First-principles data

- a-HfO2 (6.7 OH/nm²), reaction C4H10N* + H* → BuNH2 at a full inhibitor layer of butylamine (bound by BuNH2 + OH* → C4H10N* + H2O; 4.2 per nm²), in-plane cell area 1.19 nm²: r²SCAN+rVV10 (remark: one patch of a glass that a learned potential made) d_TS(H–N) of the bond formed in the reaction 1.40 Å, d_TS(O–H) of the bond cleaved in the reaction 1.12 Å, d_TS(N–Hf) of the bond cleaved in the reaction 2.24 Å, lower bound on the imaginary frequency of the transition state 700 cm-1, ΔE_ZPE‡ -0.09 eV
- a-TiO2 (4.1 OH/nm²), reaction O-H* + Mo(NtBu)2(NMe2)2 → O-Mo(NtBu)2(NMe2)* + HNMe2 (Mo(NtBu)2(NMe2)2 = bis(tert-butylimido)bis(dimethylamido)molybdenum), in-plane cell area 1.46 nm²: r²SCAN+rVV10 (remark: one patch of a glass that a learned potential made) d_TS(H–N) of the bond formed in the reaction 1.48 Å, d_TS(Mo–O) of the bond formed in the reaction 2.80 Å, d_TS(O–H) of the bond cleaved in the reaction 1.12 Å, d_TS(Mo–N) of the bond cleaved in the reaction 2.10 Å, lower bound on the imaginary frequency of the transition state 473 cm-1, zero-point correction to the activation energy measured from the separated reactants 0.09 eV
- Si(100)-(2×1), with one NH2 and one H on each dimer, and every NH2 on the same side of the row, reaction N-H* + Hf(NEtMe)4 → N-Hf(NEtMe)3* + HNEtMe (first ligand exchange), 1.18 nm² cell: r²SCAN+rVV10 (remark: crowded by its periodic images) transition-state interatomic distance of the H–N bond made in the reaction 1.35 Å, transition-state interatomic distance of the Hf–N bond made in the reaction 2.43 Å, TS bond length of the N–H bond that is cleaved 1.27 Å, TS bond length of the Hf–N bond that is cleaved 2.24 Å, lower bound on the imaginary frequency of the transition state 1107 cm-1
- model SiOCH: methylated a-SiO2, 2.8 Si-CH3 nm⁻², 1.4 OH nm⁻², reaction O-H* + Mo(NMe2)4 → O-Mo(NMe2)3* + HNMe2 (Mo(NMe2)4 = tetrakis(dimethylamido)molybdenum), in-plane cell area 1.45 nm²: r²SCAN+rVV10 (remark: one patch of a glass that a learned potential made; the slab may have a lower form) d_TS(H–N) of the bond formed in the reaction 1.30 Å, d_TS(Mo–O) of the bond formed in the reaction 2.97 Å, d_TS(O–H) of the bond cleaved in the reaction 1.18 Å, d_TS(Mo–N) of the bond cleaved in the reaction 2.05 Å, lower bound on the imaginary frequency of the transition state 502 cm-1, zero-point correction to the activation energy measured from the separated reactants -0.03 eV
- β-Si3N4(0001) with 6.0 NH2 and 6.0 NH per nm², reaction N-H* + Hf(NMe2)4 → N-Hf(NMe2)3* + HNMe2 (first ligand exchange), 1.50 nm² cell: r²SCAN+rVV10 transition-state interatomic distance of the H–N bond made in the reaction 1.28 Å, transition-state interatomic distance of the Hf–N bond made in the reaction 2.43 Å, TS bond length of the N–H bond that is cleaved 1.33 Å, TS bond length of the Hf–N bond that is cleaved 2.23 Å, lower bound on the imaginary frequency of the transition state 1218 cm-1
- amorphous Al2O3 with 7.2 OH per nm², reaction O-H* + SiMe(NMe2)3 → O-SiMe(NMe2)2* + HNMe2 (SiMe(NMe2)3 = tris(dimethylamino)(methyl)silane), 1.11 nm² cell: r²SCAN+rVV10 (remark: one patch of a glass that a learned potential made; the slab has a lower form) d_TS(H–N) of the bond formed in the reaction 1.18 Å, d_TS(Si–O) of the bond formed in the reaction 2.85 Å, d_TS(O–H) of the bond cleaved in the reaction 1.31 Å, d_TS(Si–N) of the bond cleaved in the reaction 1.85 Å, lower bound on the imaginary frequency of the transition state 199 cm-1, zero-point correction to the activation energy measured from the separated reactants 0.09 eV
- amorphous InGaZnO4 with 6.9 OH per nm², reaction O-Sn(iPr)(NMe2)2* + H2O → O-Sn(iPr)(NMe2)(OH)* + HNMe2 (co-reactant's ligand exchange; following O-H* + Sn(iPr)(NMe2)3 → O-Sn(iPr)(NMe2)2* + HNMe2; the grafted Sn is bonded to two O of the surface), 1.16 nm² cell: r²SCAN+rVV10 (remark: one patch of a glass that a learned potential made) transition-state interatomic distance of the H–N bond made in the reaction 1.28 Å, transition-state interatomic distance of the Sn–O bond made in the reaction 2.57 Å, TS bond length of the O–H bond that is cleaved 1.24 Å, TS bond length of the Sn–N bond that is cleaved 2.24 Å, lower bound on the imaginary frequency of the transition state 862 cm-1
- bare TiN(100) surface, reaction Ru(EtCp)2 → C14H17Ru* + H* (by C-H scission, with the H going to the surface's N; Ru(EtCp)2 = bis(ethylcyclopentadienyl)ruthenium), in-plane cell area 1.16 nm²: r²SCAN+rVV10 (remark: crowded by its periodic images) d_TS(H–N) of the bond formed in the reaction 1.26 Å, d_TS(C–H) of the bond cleaved in the reaction 1.49 Å, lower bound on the imaginary frequency of the transition state 1206 cm-1
- (NH2 + H)/AlN(10-10) at a coverage of one NH2 on each surface Al and one H on each surface N, reaction NH2* + aniline → NHPh* + NH3 (surface group's replacement), A_cell = 0.93 nm²: r²SCAN+rVV10 TS bond length of the new H-N bond 1.02 Å, TS bond length of the new Al-N bond 2.41 Å, TS bond length of the scissile N-H bond 2.23 Å, TS bond length of the scissile Al-N bond 2.02 Å
- otherwise clean GaN(11-20), reaction OH* → O* + H* (decomposition of an adsorbed fragment; the group's H moves to a surface N atom that is three or more bonds from its site, and its O atom bonds to a surface Ga atom that is two bonds from its site) at two bonded surface atoms (Ga-OH and N-H), A_cell = 1.14 nm²: r²SCAN+rVV10 TS bond length of the new H-N bond 1.14 Å, TS bond length of the new O-Ga bond 2.22 Å, TS bond length of the scissile O-H bond 1.43 Å, lower bound on the imaginary frequency of the transition state 722 cm-1
- hydroxylated β-Ga2O3(010) surface (5.8 terminal OH nm⁻², 5.8 bridging OH nm⁻²), reaction O-H* + SnMe(NMe2)3 → O-SnMe(NMe2)2* + HNMe2 (first ligand exchange), in-plane supercell area 1.37 nm²: r²SCAN+rVV10 transition-state interatomic distance of the H–N bond made in the reaction 1.62 Å, transition-state interatomic distance of the Sn–O bond made in the reaction 2.36 Å, TS bond length of the O–H bond that is cleaved 1.08 Å, TS bond length of the Sn–N bond that is cleaved 2.23 Å, lower bound on the imaginary frequency of the transition state 67 cm-1
- hydroxylated (0001) surface of hexagonal La2O3 with 10.0 OH groups per nm², reaction O-H* + O-Hf(NMe2)3* → (O)2Hf(NMe2)2* + HNMe2 (later ligand exchange; following O-H* + Hf(NMe2)4 → O-Hf(NMe2)3* + HNMe2; the grafted Hf is bonded to one O and two OH of the surface), in-plane supercell area 1.20 nm²: r²SCAN+rVV10 transition-state interatomic distance of the H–N bond made in the reaction 1.40 Å, TS bond length of the O–H bond that is cleaved 1.15 Å, TS bond length of the Hf–N bond that is cleaved 2.39 Å, lower bound on the imaginary frequency of the transition state 676 cm-1